Simulation summary

Q: What does MACE-MPA-0 (machine-learned potential) give for trigonal Hf2NiCu3Ga2 (space group P3m1, no. 156)?
A: The polycrystalline shear modulus in the Voigt-Reuss-Hill approximation is 65.76 GPa, the isotropic Young's modulus in the Voigt–Reuss–Hill (VRH) scheme is 171.0 GPa, the C11 is 230.6 GPa, the C12 is 115.8 GPa, the C13 is 83.09 GPa and the C33 is 257.6 GPa.

Task: estimate the MACE-MPA-0 (machine-learned potential) result for tetragonal InGaSe2 (space group P4/mmm, no. 123).
Answer: polycrystalline shear modulus in the Voigt-Reuss-Hill approximation 22.34 GPa, isotropic Young's modulus in the Voigt–Reuss–Hill (VRH) scheme 58.12 GPa, mixing enthalpy with respect to Fm-3m InSe and Fm-3m GaSe 9.589 meV per atom, Poisson's ratio (Voigt–Reuss–Hill average) 0.301, speed of sound (longitudinal, polycrystalline) 3.643 km s⁻¹ and transverse elastic wave velocity in the polycrystal 1.944 km s⁻¹

Q: What does MACE-MPA-0 (machine-learned potential) give for tetragonal CaNi2Cu4 (space group I4/mmm, no. 139)?
A: The polycrystalline shear modulus in the Voigt-Reuss-Hill approximation is 43.32 GPa, the isotropic Young's modulus in the Voigt–Reuss–Hill (VRH) scheme is 114.1 GPa, the C11 is 142.6 GPa, the C12 is 98.95 GPa, the C13 is 62.28 GPa and the C33 is 202.9 GPa.

Q: What does MACE-MPA-0 (machine-learned potential) give for HfRu6Zn (space group P-6m2)?
A: The polycrystalline shear modulus in the Voigt-Reuss-Hill approximation is 58.08 GPa, the isotropic Young's modulus in the Voigt–Reuss–Hill (VRH) scheme is 158.8 GPa, the C11 is 250.8 GPa, the C12 is 158.2 GPa, the C13 is 155.1 GPa and the C33 is 383.5 GPa.

Q: What does rVV10 give for zincblende MgS?
A: The polycrystalline shear modulus in the Voigt-Reuss-Hill approximation is 20.04 GPa, the isotropic Young's modulus in the Voigt–Reuss–Hill (VRH) scheme is 53.84 GPa, the C11 is 71.64 GPa, the C12 is 50.26 GPa, the C44 is 30.48 GPa and the Poisson's ratio (Voigt–Reuss–Hill average) is 0.344.

Task: estimate the PET-OMat-S (machine-learned potential) result for cubic Ta3NbB4 (space group Pm-3m, no. 221).
Answer: polycrystalline shear modulus in the Voigt-Reuss-Hill approximation 148.1 GPa, isotropic Young's modulus in the Voigt–Reuss–Hill (VRH) scheme 368.9 GPa, largest normal-mode wavenumber at the simulation cell's Brillouin-zone center 602.8 cm^-1, mixing enthalpy with respect to Fm-3m TaB and Fm-3m NbB -0.247 meV per atom, Poisson's ratio (Voigt–Reuss–Hill average) 0.245 and speed of sound (longitudinal, polycrystalline) 6.165 km s⁻¹

Task: estimate the PET-OMat-S (machine-learned potential) result for trigonal Co7Cu3 (space group P3m1, no. 156).
Answer: polycrystalline shear modulus in the Voigt-Reuss-Hill approximation 74.81 GPa, isotropic Young's modulus in the Voigt–Reuss–Hill (VRH) scheme 195.4 GPa, C11 287.1 GPa, C12 132.8 GPa, C13 90.86 GPa and C33 308.9 GPa

Q: What does EAM (force field) give for tetragonal Ti6MoCu (space group I4/mmm, no. 139) (remark: doubtful: it relaxed to a cell whose proportions differ from the given one's by over 8%)?
A: The polycrystalline shear modulus in the Voigt-Reuss-Hill approximation is 42.81 GPa, the isotropic Young's modulus in the Voigt–Reuss–Hill (VRH) scheme is 114.8 GPa, the C11 is 205.2 GPa, the C12 is 45.26 GPa, the C13 is 109.3 GPa and the C33 is 145.5 GPa.

Task: estimate the PET-OMAD-S (machine-learned potential) result for hexagonal Mg3Zr4 (space group P63/m, no. 176).
Answer: polycrystalline shear modulus in the Voigt-Reuss-Hill approximation 30.64 GPa, isotropic Young's modulus in the Voigt–Reuss–Hill (VRH) scheme 79.78 GPa, C11 109.4 GPa, C12 52.71 GPa, C13 36.46 GPa and C33 134.2 GPa

Task: estimate the MACE-MPA-0 (machine-learned potential) result for monoclinic CaTa3O8 (space group Cm, no. 8).
Answer: polycrystalline shear modulus in the Voigt-Reuss-Hill approximation 32.71 GPa, isotropic Young's modulus in the Voigt–Reuss–Hill (VRH) scheme 90.33 GPa, largest normal-mode wavenumber at the simulation cell's Brillouin-zone center 836.9 cm^-1, Poisson's ratio (Voigt–Reuss–Hill average) 0.381, speed of sound (longitudinal, polycrystalline) 5.053 km s⁻¹ and transverse elastic wave velocity in the polycrystal 2.217 km s⁻¹

Q: What does PET-OMat-S (machine-learned potential) give for Ta3NbIr8 (space group P1)?
A: The polycrystalline shear modulus in the Voigt-Reuss-Hill approximation is 141.3 GPa, the isotropic Young's modulus in the Voigt–Reuss–Hill (VRH) scheme is 362.9 GPa, the largest normal-mode wavenumber at the simulation cell's Brillouin-zone center is 211.8 cm^-1, the mixing enthalpy with respect to C2/m TaIr2 and C2/m NbIr2 is -0.207 meV per atom, the Poisson's ratio (Voigt–Reuss–Hill average) is 0.284 and the speed of sound (longitudinal, polycrystalline) is 4.928 km s⁻¹.

Task: estimate the PET-OMat-S (machine-learned potential) result for KRb3CdP2 (space group R3m).
Answer: polycrystalline shear modulus in the Voigt-Reuss-Hill approximation 6.00 GPa, isotropic Young's modulus in the Voigt–Reuss–Hill (VRH) scheme 15.75 GPa, largest normal-mode wavenumber at the simulation cell's Brillouin-zone center 323.4 cm^-1, mixing enthalpy with respect to R-3m Rb4CdP2 and R-3m K4CdP2 5.548 meV per atom, Poisson's ratio (Voigt–Reuss–Hill average) 0.314 and speed of sound (longitudinal, polycrystalline) 2.830 km s⁻¹